HSE06 on r2SCAN geometries predicts that a Zn atom (bonded to 3 O at 1.89 to 1.96 Å) in amorphous gallium-zinc oxide (1:2 Ga:Zn) (undefected host, quenched structure no. 6) (remark: such values missed their lab check; a learned potential made the glass) has a ⁶⁷Zn C_Q of 48.7 MHz.
optB86b-vdW on r2SCAN geometries predicts that Sb incorporated on the Ni sublattice in Ni<sub>2</sub>Al<sub>3</sub> (space group P-3m1, #164) (chemical-potential range limited by precipitation of the pure elements or by vacancies forming spontaneously, without other compounds as competing phases) (remark: not checked against measurements; may not be converged with the cell's size) has a dissolution energy of Sb from bulk Sb (Ni-rich) of 3.51 eV and a dissolution energy of Sb from bulk Sb (Al-rich) of 1.97 eV.
HSE06-D3(BJ)//r2SCAN+rVV10 predicts that the reaction GeH3C4H9(g) → GeH2C4H9* + H* (dissociative adsorption) at neighbouring atoms of two dimers in one row (bare Si and bare Si) on (001)-oriented silicon with a clean 2×1 surface (lateral cell size 2.36 nm²) (remark: its k-points omit Γ, so the gap may be too wide) has a theoretical E<sub>gap</sub> (thin slab, incl. surface states, before reaction) of 0.94 eV, a highest occupied level of the slab relative to the vacuum level before the reaction of -5.50 eV, an E<sub>LUMO</sub> − E<sub>vac</sub> of the slab before reaction of -4.56 eV and a theoretical thin-slab E<sub>g</sub> at the TS including surface states of 0.93 eV.
HISS + one-dimensional multiphonon theory with HSE06 coupling gives antisite Se on the Zn sublattice in zinc-blende ZnSe (spin magnetic moments of 0 and 1 μB in charge states +2 and +1, respectively) (remark: a lower electronic state was found; the carrier changes its orbital on the way; such values missed their lab check badly, and real capture can be far faster) a hole capture cross section by direct multiphonon emission at 300 K for the defect in charge state +1 of 3e-19 cm².
RPBE gives a near-interface Ga dangling bond with three N back-bonds at SiO<sub>2</sub> on both polar faces of Al<sub>0.25</sub>Ga<sub>0.75</sub>N (0.6 Å into the Al0.25Ga0.75N from interface 1, the metal face, (0001), of Al0.25Ga0.75N against SiO2, total charge 0, reaction: among the atoms of Ga-H + H2O, a step that breaks Ga-H and O-H and forms Ga-O and H-H) (remark: one path at one site in one model; not checked against measurements) an E(initial) w.r.t. isolated passivated site (q = 0) + gas-phase H<sub>2</sub>O of -1.29 eV and a final-state energy relative to the isolated neutral passivated site and gas-phase H<sub>2</sub>O of -0.54 eV.
HSE06-D3(BJ)//r2SCAN+rVV10 gives the reaction SiH3* → SiH2* + H* (further dissociation; following SiH3(NiPr2) → SiH3* + NiPr2*; the grafted Si is bonded to one Ge of the surface) on bare Ge(100), with buckled dimers (p(2×2)) (1.28 nm² cell) (remark: not checked against measurements; a lower path may exist; a spin crossing wasn't calculated; a state may be no true minimum; a structure isn't fully relaxed) a reverse reaction barrier of 1.12 eV.
r2SCAN predicts that the 13 O atoms (those within 4 Å of the defect) at an O vacancy (charge 0; the missing O was bonded to 3 In; nearest metals In at 1.8 Å, In at 2.0 Å, In at 2.5 Å, Zn at 3.4 Å and Ga at 3.5 Å) in amorphous In-Ga-Zn oxide (In:Ga:Zn = 2:3:1) (remark: not checked against measurements; a learned potential made the glass) has a mean O 1s binding energy shift in the initial-state approximation, relative to the same atoms without the defect of 0.06 eV.
r2SCAN gives Ge incorporated on the Hf sublattice in ordered Hf<sub>0.5</sub>Zr<sub>0.5</sub>O<sub>2</sub> (space group Pc, #7) (spin magnetic moments of 0 and 1 μB in charge states 0 and -1, respectively) (remark: one charge is never the lowest (negative U); from an extrapolated curve; such values missed their lab check) a Franck–Condon relaxation energy in charge state -1 after a vertical transition from charge state 0 of 1.72 eV.
PBEsol ΔSCF on r2SCAN+rVV10 geometries gives a C atom (bonded to 2 H, C and S) of intact adsorbed EtSH on hydroxylated α-Al<sub>2</sub>O<sub>3</sub>(1-102) surface with 4.1 terminal and 4.1 bridging OH groups per nm² (adsorbed at an areal density of 0.82/nm²) (remark: not checked against measurements; at best metastable, as a reacted form is lower) a C 1s core-level shift vs. C bonded to 2 H, C and S in gas-phase EtSH of -1.22 eV.
PBE0-D3(BJ) on r2SCAN+rVV10 geometries gives the reaction Al-O + H2 → Al-H + H-O of one molecule with one Al-O bond in amorphous LaAlO3 (at one 1.76 Å bond picked for a low transition state, with the attacked Al bonded to 4 O, and the leaving O to 1 Al and 3 La at angles of 84°, 123° and 131° to the bond) (remark: a learned potential made the glass; the attacked bond doesn't fully break; a higher saddle may lie on the way) a theoretical E<sub>g</sub>(Γ) at the transition state of 5.77 eV.
r2SCAN gives a Ga atom (bonded to 4 O; 3.39 Å from the defect) at an O vacancy with one H 3.8 Å away (charge -1; as H on metal; the missing O was bonded to 3 Ga; the metals nearest to the vacant site are Ga at 1.4 Å, In at 2.1 Å, Zn at 2.4 Å, Ga at 3.3 Å and Ga at 3.4 Å) in amorphous In-Ga-Zn oxide (In:Ga:Zn = 1:3:2) (remark: not checked against measurements; a learned potential made the glass; metals trap two of the electrons, and in HSE06 such forms are almost never as stable as charge +1; without the cell's charged background, about 0.2 eV higher per unit of positive charge; with the core hole its sign may differ) an initial-state Ga 1s core-level binding energy shift relative to the Ga average in the defect-free film of -0.21 eV and an initial-state ΔBE(Ga 1s) vs. the same atom without the defect of -0.42 eV.
HSE06-D3(BJ)//r2SCAN+rVV10 gives the etch step (*N)3Si(NH2) + HF(g) → (*N)2SiF(NH2) + *NH (HF breaking the Si-N back bond) on a-Si<sub>3</sub>N<sub>4</sub> (NH<sub>2</sub> areal density = 4.3 nm⁻², NH areal density = 4.3 nm⁻²) (Si site, reactant r(Si-N) = 1.73, 1.73, 1.79, 1.79 Å, rupture of the 1.79 Å bond, A<sub>cell</sub> = 1.16 nm²) (remark: not checked against measurements; one patch of a glass that a learned potential made; one site of one small amorphous model; the surface is metastable, as it has a lower form) an adsorption energy of the pre-reaction complex (negative if exothermic) of -0.94 eV.
r2SCAN gives an In atom (bonded to 4 O and 1 H; to 4 O without the defect; 2.24 Å from the defect) at an O vacancy holding one H (charge -1; as H on metal; the missing O was bonded to 3 In; nearest metals In at 1.8 Å, In at 2.2 Å, In at 2.2 Å, In at 2.9 Å and In at 3.6 Å) in amorphous In-Ga-Zn oxide (In:Ga:Zn = 10:1:1) (remark: not checked against measurements; a learned potential made the glass; it may ionize in a larger cell; metals trap two of the electrons, and in HSE06 such forms are almost never as stable as charge +1; without the cell's charged background, about 0.2 eV higher per unit of positive charge; with the core hole its sign may differ) an initial-state In 1s core-level binding energy shift relative to the In average in the defect-free film of 0.42 eV and an initial-state ΔBE(In 1s) vs. the same atom without the defect of -0.21 eV.
r2SCAN gives a complex of Cl incorporated on the O sublattice and an O-site vacancy in monoclinic ZrO<sub>2</sub> (charge state -1, at the O site coordinated by 3 Zr at 2.05–2.16 Å) an atoms-in-molecules (AIM) charge of one zirconium atom 3.0 Å from the defect's center of 2.60 e, a mean Bader charge per atom for 2 O atoms lying 3.1 Å from the defect center of -1.37 e, a mean Bader charge per atom for 2 O atoms lying 3.4 Å from the defect center of -1.31 e, an atoms-in-molecules (AIM) charge of one oxygen atom 3.6 Å from the defect's center of -1.37 e, an atoms-in-molecules (AIM) charge of one zirconium atom 3.6 Å from the defect's center of 2.58 e and an atoms-in-molecules (AIM) charge of one oxygen atom 3.8 Å from the defect's center of -1.31 e.
r2SCAN+rVV10 predicts that a surface Ga atom (bonded to 5 O; 1.7 Å below the adsorbate-free surface's top heavy atom) beside reacted B2H6 (split into B2H5 (on O) and H (on Ga)) on bare (010) face of beta-Ga<sub>2</sub>O<sub>3</sub> (adsorbed at an areal density of 0.73/nm²) (remark: the surface is metastable, as it has a lower form; other products may be lower) has a d<sub>min</sub>(Ga–O) of 1.86 Å and a longest Ga–O bond length of 2.09 Å.
PBEsol (partly with r2SCAN force constants) + T-matrix and Boltzmann transport predicts that an interstitial Zn atom in MgO (space group Fm-3m, #225) (BTE-RTA at 300 K, neutral defect density of 1e20 cm^-3) (remark: the same calculation in r2SCAN missed its lab check) has an upper cutoff frequency for 50% of the cumulative phonon thermal conductivity of 5.7 THz and a phonon MFP at 50% thermal conductivity accumulation of 18 nm.
RPBE//r2SCAN+rVV10 gives the reaction Al(dmae)* + F* + Hdmae(g) → Al(dmae)2* + HF(g) (dmae = 2-dimethylaminoethoxide) at the added Al atom (originally bonded to 5 F) on alpha-AlF<sub>3</sub> (01-12) slab with one surplus AlF<sub>3</sub> formula unit on the surface (A = 1.92 nm² per surface cell) (remark: not checked against measurements) a reaction energy for uptake of the ligand of 1.32 eV.
HSE06 ΔSCF on r2SCAN+rVV10 geometries predicts that a C atom (in C6H19GaHfN3O2; bonded to 3 H and N; one of 6 alike) of the adsorbed product of the step Ga-O-H* + Hf(NMe2)4 → Ga-O-Hf(NMe2)3* + HNMe2 (earlier: GaMe3 binds at O-H and loses Me as CH4, then H2O replaces the grafted group's Me with OH, releasing CH4 (twice)) on (101) surface of α-cristobalite SiO<sub>2</sub> with a single-silanol density of 4.9 nm⁻² (adsorbed at an areal density of 0.61/nm²) (remark: not checked against measurements; the product may have lower forms) has a C 1s CLS referenced to C bonded to 3 H and N in free Hf(NMe2)4, average of 8 like atoms of 0.27 eV.
TASK on r2SCAN geometries predicts that aluminum-doped ZnTe (F-43m) with a dopant concentration of 2.8×10²⁰ atoms/cm³ (1.56% of the zinc replaced) (periodic dopant array, charge state q = 0, cell fixed to the undoped r2SCAN+rVV10 lattice, no SOC) (remark: not checked against measurements; the sampled k-points may miss some valleys) has an E<sub>F</sub> − E<sub>C</sub> of 0.384 eV.
PBEsol predicts that the band of the bend of CH bonded to two C and two Mo (mixed with the C-C stretch of CH bonded to two C and two Mo; C-C stretch of CH bonded to two C and Mo; the 2nd highest in wavenumber of 7 such; one mode per cell) at the reacting site before the step C5H5* → C5H4* + H* (earlier: Cp is adsorbed alone) on bare Mo(110) surface (A<sub>cell</sub> = 1.1 nm²) (remark: not checked against measurements) has an infrared intensity I<sub>⊥</sub> (per cell, field perpendicular to the surface plane) of 0.0 km/mol.
r2SCAN+rVV10//rev-vdW-DF2 predicts that the Br-loss step SiH<sub>2</sub>Br<sub>2</sub>* → SiH<sub>2</sub>Br* + Br* on the ScSi(010) slab (Sc/Si-terminated, bulk cell edges c < a < b) (remark: the same calculation in rev-vdW-DF2 missed its lab check; an adsorbate has partly split; it probably has a faster way to split; no saddle was found on the path) has an energy barrier of the proposed pathway from the adsorbed reactant of 0.00 eV.
PBE0-D3(BJ)/SMD//B3LYP-D4 predicts that the aqueous cleavage of the Si-O bond of SiH2(SiH3)-OH (a cluster model of silicon) by acid hydrolysis with H3O⁺ (3 further explicit waters, etchant at 1 mol/L, associative path) (remark: this method missed its lab check; the change with temperature is unreliable; probably too high, as the hydronium must stay beside the bond) has a per-bond log10 TST rate (rate in s⁻¹) for 1 M etchant at T = 80 °C of 4.3 and a per-bond log10 TST rate (rate in s⁻¹) for 1 M etchant at T = 160 °C of 4.4.
G0W0@r2SCAN + r2SCAN relaxation energies gives an interstitial P atom in ZrSiO<sub>4</sub> (space group I4<sub>1</sub>/amd, #141) (remark: a lower state may be missing; the host's gap may be too narrow; not converged with the cell's size; not checked against measurements) a trap level E<sub>t</sub> − E<sub>v</sub> (-/+) of 4.33 eV and a trap level E<sub>t</sub> − E<sub>v</sub> (3-/-) of 5.58 eV.
a mean-field microkinetic model on rev-vdW-DF2 (worse than guessing on published processes) gives thermal ALD of NiSi on Ni/Si-terminated NiSi(010) (axes b < a < c) from Ni(iPr-amd)2, then Si3H8 (doses: 10 Pa for 2 s then 100 Pa for 10 s, with 5 s purges, iPr-amd: N,N'-diisopropylacetamidinate) (remark: this model missed its lab check; growth from the precursor alone may be false; the precursor already loosens a ligand as it lands; the model has no sink for the precursor's carbon, so any that stays limits growth; saturation is unsure, as dense layers rebuild the surface; no growth of NiSi, with solid C favoured; that may be false, as this functional puts deposition too far uphill) a net Ni gain per ALD cycle at a substrate temperature of 100 °C of 0.00 atoms/nm², a net Si gain per ALD cycle at a substrate temperature of 100 °C of 0.00 atoms/nm², a net Ni gain per ALD cycle at a substrate temperature of 200 °C of 0.00 atoms/nm² and a net Si gain per ALD cycle at a substrate temperature of 200 °C of 0.00 atoms/nm².